Formula & Case & Theory & Remark & Gallium-71 quadrupolar coupling C_Q [MHz] \\
\hline
a-InGaZnO₄ & Ga atom (bonded to 4 O at 1.82 to 1.86 Å), defect-free, melt-quenched sample 3 & r2SCAN with semicore states & such values missed their lab check; a learned potential made the glass; the sign means little, as η is near 1 & -14.9 \\